Simulation summary

At the SevenNet-l3i5 (machine-learned potential) level, CaSrPb2O6 (calcium strontium lead oxide) in P4/mmm shows an E_f of -1.53 eV atom⁻¹.
At the DFT-PBEsol level, intermetallic MnCo6Pt in P4/mmm (remark: doubtful) shows an E_f of 0.01 eV atom⁻¹.